DFT results

crystal  system  method  remark  bulk-to-segregation-site energy difference for the solute, substitutional in bulk WSi2 as reference (negative = exothermic segregation) [eV]
B-for-Si substitution at the (114)[1-10] symmetric tilt grain boundary in WSi2 with the C11b structure  substituting for Si 0.4 Å from the boundary plane, one solute atom per 0.82 nm²  r2SCAN meta-GGA  not checked against measurements; the solute relaxes over 1 Å off that site  -0.50